Computed values

ZnPtTeO6 in P312
functional: HSE06
volume: 11.3 Å³ per atom

YCo2Si2 in I4/mmm
functional: r²SCAN+rVV10
density: 6.09 g/cm³
energy above competing phases: -95 meV/atom
cohesive energy: 5.57 eV/atom
states at Fermi level: 0.42 per eV per atom

CuZn in Pnma
functional: r²SCAN
density: 8.61 g/cm³
energy above competing phases: 9 meV/atom
cohesive energy: 2.78 eV/atom
states at Fermi level: 0.29 per eV per atom
measured: CuZn (zhanghengite, Pm-3m): density 8.32 g/cm³ (calculated from X-ray cell)

LiSi2N3 in Cmc2_1
functional: r²SCAN+rVV10
net moment: 0.00 μB per atom

NaSbO2 in C2/c
functional: a calculation of effective masses (r²SCAN on HSE06's structure, without spin-orbit coupling)
mean hole mass: 1.49 mₑ
density-of-states mass of the electrons: 0.53 mₑ
electron mass in the lightest direction: 0.42 mₑ
electron mass in the heaviest direction: 0.73 mₑ
electrons' distance to the next band at their edge: 1.51 eV
density-of-states mass of the holes: 2.50 mₑ

BaPd2P2 in I4/mmm
functional: PBEsol
volume: 20.1 Å³ per atom

RhVO4 (rhodium vanadate) in I4_1md
functional: r²SCAN
remark: without LO-TO splitting
top optical phonon: 809 cm⁻¹

GeAs4Te7 in P-3m1
functional: G0W0 from r²SCAN
least direct gap by G0W0 from r2SCAN: 0.34 eV

Mg2Ni3Be in R-3m
functional: a learned potential, at 300 K with vibrations, on a structure that the potential relaxed and DFT didn't
volume at 300 K with vibrations by a learned potential: 12.68 Å³ per atom

Rb2I6BrCl in P1
functional: r²SCAN+rVV10
static permittivity: 15.6

LaRuGeSi2 in I4mm
functional: PBEsol
mean linear thermal expansion at 300 K in the full quasi-harmonic approximation by PBEsol: 9.3 10⁻⁶/K
share of the other modes' expansion at 300 K that stiffening modes cancel, by PBEsol: 0.0 %

Cs2Pb2S3 in I213
functional: r²SCAN
volume: 42.7 Å³ per atom

SbBO4 in I4_1/amd
functional: r²SCAN
volume: 9.0 Å³ per atom

NaThS2 in R-3m
functional: r²SCAN
density: 5.55 g/cm³
energy above competing phases: 81 meV/atom
cohesive energy: 5.10 eV/atom
states at Fermi level: 0.67 per eV per atom

SrNiCo2O6 in C2/m, temperature: 300
functional: Boltzmann equation in PET-OMat (on a structure that the potential relaxed and DFT didn't)
mean lattice thermal conductivity at 300 K by the Boltzmann equation in a learned potential: 7.40 W/(m K)
lattice thermal conductivity in its best direction at 300 K by the Boltzmann equation in a learned potential: 9.50 W/(m K)
lattice thermal conductivity in its worst direction at 300 K by the Boltzmann equation in a learned potential: 4.00 W/(m K)
ratio of the best direction's lattice thermal conductivity to the worst's at 300 K by the Boltzmann equation in a learned potential: 2.37
mean lattice thermal conductivity with one isotope of each element at 300 K by the Boltzmann equation in a learned potential: 7.50 W/(m K)
mean width of the phonons, as a share of their frequency, at 300 K by the Boltzmann equation in a learned potential: 1.7 %

Li3NbO4 in C2
functional: DD-r²SCANH with spin-orbit coupling
excess of the least direct gap over the band gap by DD-r2SCANH: 0.00 eV

TiOF2 (titanium oxyfluoride) in Cmcm
functional: r²SCAN+rVV10
density: 3.68 g/cm³
cohesive energy: 5.93 eV/atom
measured: TiOF2 (cubic, Pm-3m): density 3.09 g/cm³ (X-ray diffraction)

TaOsPt4Si in P4/mmm
functional: r²SCAN
energy of formation: -0.64 eV per atom

TcOs3 in P63/mmc
functional: time-dependent LDA
main peak of electron energy loss by TDDFT: 30.8 eV

Sr3As10P4 in P2_1/c
functional: r²SCAN+rVV10
remark: without LO-TO splitting
top optical phonon: 369 cm⁻¹

Rb3PdH3 in P4/mmm
functional: DD-r²SCANH with spin-orbit coupling
excess of the least direct gap over the band gap by DD-r2SCANH: 0.26 eV

Tc2BH in P6_3/mmc
functional: r²SCAN
energy of formation: -0.25 eV per atom

ScGaCl4 in P2/c
functional: r²SCAN+D4
net moment: 0.00 μB per atom

Cs6OI2 in Fm-3m, element: Cs
functional: PET-OMAD, harmonic (on a structure that the potential relaxed and DFT didn't)
lowest optical phonon at Γ (negative if imaginary) by a learned potential: -16 cm⁻¹
highest phonon at Γ without the LO shift by a learned potential: 174 cm⁻¹
lowest phonon among the waves that double the cell (negative if imaginary) by a learned potential: -21 cm⁻¹
most imaginary phonon (negative, or 0 if there is none) by a learned potential: -21 cm⁻¹
top of the phonon spectrum by a learned potential: 184 cm⁻¹